Calculated properties

F/Al(111) at a coverage of 14.5 atoms/nm², recoil ejection of AlF from the surface, collective outward-normal kick to AlF, 1 Al-Al and 4 Al-F surface bonds, Al 1.46 Å below the highest atom, 0.83 nm² cell, 0 K by DFT-r2SCAN → length of its Al-Al bond to the surface (before the kick) 2.83 Å, mean length of its Al-F bonds to the surface before the kick 1.81 Å, r(Al–F) within the group, before the kick 1.64 Å, summed Bader atomic charges of the moiety before the momentum kick 1.70 e, Bader charge on the kicked Al atom before the kick 2.53 e, average Bader charge on the bonded Al neighbours prior to recoil 2.55 e